DFT results

ωB97M-V//ωB97X-D3(BJ) predicts that gaseous BrF3 (name: bromine trifluoride) has an E(cation, optimized) − E(cation, neutral geometry) of -0.30 eV and an anion relaxation energy (E_relaxed − E_neutral geometry) of -1.76 eV.

ωB97M-V//ωB97X-D3(BJ) gives gaseous ZrCl2(OH)2 (name: dichlorodihydroxozirconium) an E(cation, optimized) − E(cation, neutral geometry) of -0.86 eV.

ωB97M-V//ωB97X-D3(BJ) predicts that gaseous ZrH2Cl2 (name: dichlorodihydridozirconium) has an E(cation, rearranged minimum) − E(cation, neutral geometry) of -2.92 eV and an anion relaxation energy (E_relaxed − E_neutral geometry) of -0.29 eV.

ωB97M-V//ωB97X-D3(BJ) predicts that gaseous Si(OH) (name: hydroxosilicon) has an E(cation, optimized) − E(cation, neutral geometry) of -0.40 eV and an anion relaxation energy (E_relaxed − E_neutral geometry) of -0.09 eV.

ωB97M-V//ωB97X-D3(BJ) gives gaseous GaCpCl2 (name: dichloro(cyclopentadienyl)gallium) an E(cation, rearranged minimum) − E(cation, neutral geometry) of -0.73 eV.

ωB97M-V//ωB97X-D3(BJ) predicts that gaseous As2H4 (name: diarsane) has an E(cation, optimized) − E(cation, neutral geometry) of -0.25 eV.

ωB97M-V//ωB97X-D3(BJ) predicts that gaseous CoCp(CO)(NH3) (name: ammine(carbonyl)(cyclopentadienyl)cobalt) (remark: a ground state's spin is unsure) has an E(cation, optimized) − E(cation, neutral geometry) of -0.56 eV.

ωB97M-V//ωB97X-D3(BJ) gives gaseous InMe2(CH2SiMe3) (name: dimethyl(trimethylsilylmethyl)indium) an E(cation, optimized) − E(cation, neutral geometry) of -0.88 eV.

ωB97M-V//ωB97X-D3(BJ) predicts that gaseous TaF4(NH2) (name: amidotetrafluorotantalum) has an E(cation, optimized) − E(cation, neutral geometry) of -1.27 eV and an anion relaxation energy (E_relaxed − E_neutral geometry) of -0.49 eV.

ωB97M-V//ωB97X-D3(BJ) predicts that gaseous ZrCl2(NEtMe) (name: dichloro(ethylmethylamido)zirconium) has an E(cation, rearranged minimum) − E(cation, neutral geometry) of -0.31 eV and an anion relaxation energy (E_relaxed − E_neutral geometry) of -0.08 eV.

ωB97M-V//ωB97X-D3(BJ) gives gaseous SiCl3(OSiMe3) (name: trichloro(trimethylsiloxy)silane) an E(cation, optimized) − E(cation, neutral geometry) of -0.95 eV.

ωB97M-V//ωB97X-D3(BJ) predicts that gaseous C2N2 (name: cyanogen) has an E(cation, optimized) − E(cation, neutral geometry) of -0.17 eV.